First-principles data

[mBEEF] (010)-oriented orthorhombic RbI3 surface (Pnma), 13.1 Å thick: ionisation energy = 6.39 eV